First-principles data

Task: estimate the r2SCAN result for TaCr₂B₄ in Immm, No. 71.
Answer: shortest B–B distance 1.78 Å, d_NN(Cr–B) 2.20 Å and d_NN(Ta–B) 2.37 Å

Task: estimate the r2SCAN result for MgNi2Sn in P63/mmc.
Answer: absorption cross section per unit volume of a small sphere in water from 400 to 700 nm 20 μm²/μm³ and absorption cross section per unit volume of a small sphere in water from 700 to 1350 nm 7.4 μm²/μm³

Task: estimate the r2SCAN result for CaLa₂Au in Cmcm, No. 63.
Answer: hyperbolic spectral bandwidth Δ(ħω) 0.00 eV and mean imaginary part of the interband dielectric function from 800 to 2500 nm 41

Task: estimate the r2SCAN result for Ta₅Ni in C2/m, No. 12.
Answer: 450 nm reflectance 58 %, 550 nm reflectance 63 %, 633 nm reflectance 66 % and 650 nm reflectance 66 %